DFT results

Compound & Case & Functional & Remark & Monolayer thickness (from the uncoated surface's top atom to the molecules', not counting H) [Å] \\
\hline
pristine (0001) facet of Ru & ordered monolayer of the thiol C2H6S (R-SH → RS* + ½ H2, R = ethyl), 5.29 molecules per square nanometre, with 1 in the computational cell & rev-vdW-DF2 & this kind of calculation missed its lab check & 4.5 \\
bare Cu2O(111) & ordered monolayer of the sulfonic acid C4H10O3S (R-SO3H → RSO3* + H*, R = butyl, H* on a surface anion), 4.84 molecules per nm², 3 per cell & rev-vdW-DF2 & this kind of calculation missed its lab check; a non-stoichiometric surface may be more stable; not every molecule is bonded to the surface; protons moved, so the layer isn't quite the equation's product; includes a rearrangement of the surface & 7.5 \\
bare Cu(111) & ordered monolayer of the thiol C6H6S (R-SH → RS* + ½ H2, R = phenyl), 3.64 molecules per nm², 1 per cell & rev-vdW-DF2 & this kind of calculation missed its lab check; without the metal adatoms that real thiolates bind & 5.1 \\
bare wurtzite ZnO(10-10) & ordered monolayer of the thiol C10H5F17S (R-SH → RS* + H*, R = 1H,1H,2H,2H-perfluorodecyl, H* on a surface anion), 1.99 molecules per square nanometre, with 1 in the computational cell & rev-vdW-DF2 & this kind of calculation missed its lab check & 9.3 \\
bare anatase TiO2(101) & ordered monolayer of the phosphonic acid C11H25O3P (R-PO(OH)2 → RPO3H* + H*, R = undecyl, H* on a surface anion), 2.58 molecules per nm², 1 per cell & rev-vdW-DF2 & this kind of calculation missed its lab check & 9.0 \\
pristine (110) facet of Mo & ordered monolayer of the alcohol C18H38O (R-OH → RO* + ½ H2, R = octadecyl), 4.09 molecules per square nanometre, with 2 in the computational cell & rev-vdW-DF2 & this kind of calculation missed its lab check & 18.3 \\
bare TiN(100) & ordered monolayer of the alkyne C10H18 (R-C≡CH → RCC* + ½ H2, R = octyl), 3.74 molecules per nm², 1 per cell & rev-vdW-DF2 & this kind of calculation missed its lab check & 9.8 \\
α-SiO₂(0001) (quartz) bearing 9.7 geminal Si-OH groups per nm² & ordered monolayer of the silanetriol C8H20O3Si (O-H* + R-Si(OH)3 → O-Si(OH)2R* + H2O, R = octyl), 4.87 molecules per square nanometre, with 1 in the computational cell & rev-vdW-DF2 & this kind of calculation missed its lab check; the silanes aren't cross-linked & 12.2 \\
bare (1̄11)-oriented monoclinic HfO₂ surface & ordered monolayer of the thiol C11H24S (R-SH → RS* + H*, R = undecyl, H* on a surface anion), 4.58 molecules per square nanometre, with 2 in the computational cell & rev-vdW-DF2 & this kind of calculation missed its lab check; protons moved, so the layer isn't quite the equation's product & 11.7 \\
pristine (110) facet of W & ordered monolayer of the carboxylic acid C12H24O2 (R-COOH → RCOO* + ½ H2, R = undecyl), 4.04 molecules per square nanometre, with 2 in the computational cell & rev-vdW-DF2 & this kind of calculation missed its lab check & 13.3 \\
bare Co(0001) & ordered monolayer of the sulfonic acid C4H10O3S (R-SO3H → RSO3* + ½ H2, R = butyl), 3.17 molecules per nm², 1 per cell & rev-vdW-DF2 & this kind of calculation missed its lab check & 5.0 \\
pristine (111) facet of Pt & ordered monolayer of the thiol C6H6S (R-SH → RS* + ½ H2, R = phenyl), 4.28 molecules per square nanometre, with 2 in the computational cell & rev-vdW-DF2 & this kind of calculation missed its lab check & 5.6 \\
pristine (110) facet of Ta & ordered monolayer of the phosphonic acid C18H39O3P (R-PO(OH)2 → RPO3H* + ½ H2, R = octadecyl), 3.72 molecules per square nanometre, with 2 in the computational cell & rev-vdW-DF2 & this kind of calculation missed its lab check & 18.2 \\
bare monoclinic WO3(001) & ordered monolayer of the amine C18H39N (R-NH2 → RNH2*, R = octadecyl), 1.84 molecules per nm², 1 per cell & rev-vdW-DF2 & this kind of calculation missed its lab check & 7.9 \\
α-Al₂O₃ (surface orientation (0001), no adsorbates) & ordered monolayer of the phosphonic acid C11H23O3P (R-PO(OH)2 → RPO3H* + H*, R = undec-10-enyl, H* on a surface anion), 2.56 molecules per square nanometre, with 1 in the computational cell & rev-vdW-DF2 & this kind of calculation missed its lab check; protons moved, so the layer isn't quite the equation's product; includes a rearrangement of the surface & 9.8 \\
bare (1̄11)-oriented monoclinic ZrO₂ surface & ordered monolayer of the phosphonic acid C2H7O3P (R-PO(OH)2 → RPO3H* + H*, R = ethyl, H* on a surface anion), 4.51 molecules per square nanometre, with 2 in the computational cell & rev-vdW-DF2 & this kind of calculation missed its lab check; a proton has passed between the heads, so the equation gives their average form & 4.8 \\